compound & symmetry & theory & result \\
\hline
K2ReI4Cl2 & C2/m & r2SCAN+rVV10 & electron mass (along b) 3.1 m_e; electron mass (along c) 4.3 m_e \\
tetragonal CaAgMgF$_6$ & P4$_2$nm, No. 102 & hybrid DFT (HSE06) & sizes of the largest moments within atomic spheres (Ag) 0.65 μB \\
cubic NiIrZnGa & F$\bar{4}$3m, No. 216 & r2SCAN with spin–orbit coupling & orbital moments (spins along a, Ni) 0.015 μB; orbital moments (spins along a, Ir) 0.009 μB \\
hexagonal La$_4$MnOS$_6$ & P6$_3$mc, No. 186 & DFT (r2SCAN) & mean spins with what they induce (Mn) 5 μB \\